[ωB97X-D3(BJ)] WO(CH3O)F3···CH3OH precursor complex on the gas-phase protolysis pathway to WO(CH3O)2F2 + HF, spin-zero state: entropy difference ΔS vs. free reactants (298 K, 1 bar) = -171.6 J/(mol K), Hirshfeld partial charge summed over the first reactant's atoms = -0.20 e
[r2SCAN ΔSCF] a-In–Ga–Zn–O with cation ratio In:Ga:Zn = 1:4:1, In atom (with a share of the trapped electrons; neighbours O at 2.13, 2.19 and 2.21 Å; nearest metal Ga at 2.80 Å; 4.32 Å from the defect) at interstitial H (charge -1; as a hydroxyl; nearest metals Ga at 2.3 Å, Zn at 2.6 Å, Ga at 2.6 Å, In at 2.8 Å and Zn at 2.9 Å) (remark: not checked against measurements; a learned potential made the glass; metals trap two of the electrons, and in HSE06 such forms are almost never as stable as charge +1; includes a lasting rearrangement of the glass; without the cell's charged background, about 0.2 eV higher per unit of positive charge): In 3d core-level shift (CLS) from the mean In binding energy in the pristine film = -0.60 eV
[r2SCAN on r2SCAN+rVV10 geometries] MgAl2O4 in non-crystalline form, one H2 molecule, guest in the most stable position of one cell, its centre 2.46 Å from the nearest atom of the empty glass, nearest guest–host pair H–O at 2.40 Å (remark: not checked against measurements; a learned potential made the glass): incorporation energy relative to the isolated gas species (negative if bound) = 0.31 eV
[optB88-vdW//rev-vdW-DF2] HCHO(ads) → HCO(ads) + H(ads) on Mo(110) at a Cl precoverage of 8.9 nm⁻², slab cell with a surface area of 1.12 nm² (remark: the same calculation in rev-vdW-DF2 missed its lab check on clean surfaces' barriers; the layer rearranges into a higher form than its reference, and a lower one may exist; any barrier to entering the layer is left out): transition-state energy relative to the gas-phase reactant = 0.09 eV
[DD-PBE0 on HSE06 geometries] monoclinic ZrO2 (P21/c, no. 14), osmium substitutional on zirconium, charge -3, spin 1/2, about C1 symmetry, nucleus: O with 1 Os at 1.97 Å and 2 Zr at 2.00 to 2.12 Å, 1.97 Å from the atom with the most spin (remark: this charge is never the stable one): isotropic ¹⁷O hyperfine constant A_iso = -2.36 MHz, ¹⁷O anisotropic HFCC A_aniso (A∥ = A_iso + 2A_aniso) = -10.2 MHz, ¹⁷O quadrupolar coupling constant CQ = -2.28 MHz, atomic spin population (Voronoi partitioning) = 0.073 electrons
[rev-vdW-DF2 on r2SCAN+rVV10 geometries] single Fe atom on free-standing ML 1T-SnS2 with a top-bottom S vacancy pair at the shortest possible separation (remark: not checked against measurements; assumes that the spin changes freely; a lower state that displaces an atom of the sheet isn't counted): trans-sheet penetration energy barrier measured from the deepest adsorption or binding site = 1.78 eV
[r2SCAN+rVV10] bare Ti(0001), Si atom (in C3H7Si; bonded to 3 C, and to 4 Ti of the surface) of reacted SiMe3Cl (split into C3H7Si (on Ti), 2 × H (on Ti) and Cl (on Ti)), coverage 0.84 per nm² (remark: other products may be lower): shortest Si-C bond distance = 1.88 angstrom, longest Si–C bond length = 1.94 angstrom, closest Si–Ti contact distance to the surface = 2.60 angstrom, d_max(Si–Ti) to the surface = 3.06 angstrom, height along the surface normal, measured from the adsorbate-free slab's topmost heavy atom = 1.9 angstrom
[HSE06 on r2SCAN geometries] amorphous Ga-Zn-O with Ga:Zn = 2:1, O atom (bonded to 2 Ga and 1 Zn; to 3 Ga and 1 Zn without the defect; 3.01 Å from the defect) at interstitial H (charge +1; as a hydroxyl; nearest metals Zn at 2.4 Å, Zn at 2.5 Å, Ga at 2.6 Å, Zn at 2.7 Å and Ga at 3.0 Å) (remark: such values missed their lab check; a learned potential made the glass; includes a lasting rearrangement of the glass): ¹⁷O quadrupolar coupling constant C_Q = -4.23 MHz
[HSE] bixbyite In2O3 (Ia-3, no. 206), interstitial oxygen paired with a tin substitutional on indium, ground-state structure at each charge state q (remark: not checked against measurements): ε(+1/-1) − E_VBM at ΔV/V = -1.5% (hydrostatic) = 2.060 eV, ε(+1/-1) − E_VBM at ΔV/V = +1.5% (hydrostatic) = 2.074 eV, Ev-referenced +1/-1 charge-state transition energy at -2% biaxial strain in the (001) plane, most favourable orientation = 2.062 eV, Ev-referenced +1/-1 charge-state transition energy at +2% biaxial strain in the (001) plane, most favourable orientation = 2.074 eV, defect level E(+1/-1) − Ev in the most stable orientation, uniaxially stressed along [110] to -1% strain = 2.060 eV, defect level E(+1/-1) − Ev in the most stable orientation, uniaxially stressed along [110] to +1% strain = 2.075 eV
[r²SCAN] hexagonal WC (P-6m2, no. 187), isolated 1.28 nm thick (0001) slab, 9-atomic-layer slab, W termination on both surfaces, ordered F overlayer adsorbed on the upper one at a coverage of 6.8 atoms/nm² (remark: this method missed its lab check on elements' work functions): (Φ_top + Φ_bottom)/2 = 4.58 eV
[r2SCAN+rVV10//rev-vdW-DF2] reaction Ru(acac)2(CO)2(g) + Al(CH3)3(g) → RuAl(s) + 9/4 CHCCCH(g) + 6 CO(g) + 37/4 H2(g), acac: acetylacetonate (remark: this method missed its lab check, putting depositions too far uphill): ΔEel for the reaction = 20.54 eV, thermodynamic driving force as ΔG of reaction at 200 °C, each gas at 1 bar = 8.01 eV, thermodynamic driving force as ΔG of reaction at 300 °C, each gas at 1 bar = 5.90 eV, thermodynamic driving force as ΔG of reaction at 400 °C, each gas at 1 bar = 3.76 eV
[HSE] zinc-blende SiGe, zinc substitutional on silicon, an ordered alloy, charge 0, spin 1, about C3v symmetry, nucleus: Si with 4 Ge at 2.40 Å, 6.04 Å from the atom with the most spin, mean of 6 alike (remark: probably depends on the cell's size; the isotropic part lacks core polarization): smallest-magnitude principal value of the ²⁹Si hyperfine tensor = 0.07 MHz, middle principal silicon-29 HFC value by magnitude = 0.27 MHz, ²⁹Si A-tensor eigenvalue of greatest magnitude = -3.19 MHz